According to r2SCAN, monoclinic Hf1 O8 Ta2 Zr1 in Pm has a mean Ta-site bond distance (CN = 5) of 2.077 Å.